DFT results

We ran AM05 on PtLa (space group Cmcm) and found that its energy of formation is -1.08 eV per atom. In experiments on it, the formation enthalpy is -199 kJ/mol, or -1.03 eV/atom (298 K, high temperature calorimetry).
We ran HSEsol on YSi2 (space group P6/mmm) and found that its energy of formation is -0.58 eV per atom.
We ran RPBE on Sc2CdS4 thiospinel and found that its energy of formation is -1.52 eV per atom.
We ran AM05 on rhombohedral SbI3 (remark: it relaxed far from the starting structure) and found that its energy of formation is -0.34 eV per atom. In the lab, it shows a formation enthalpy of -100 kJ/mol (BiI3 type).
When Rb2Zn3Se4O12 (space group P21/c) is calculated with vdW-DF2, the energy of formation is -1.34 eV per atom.
We ran r2SCANh on CdTl4I6 (space group P4/mnc) and found that its energy of formation is -0.79 eV per atom.
When double perovskite WCa3O6 is calculated with PBE, the energy of formation is -2.82 eV per atom. In experiments on it, the formation enthalpy is -2930.5 kJ/mol, or -3.0372 eV/atom (298 K).
We ran PBE+D3 on CrB-type ScSi and found that its energy of formation is -0.92 eV per atom.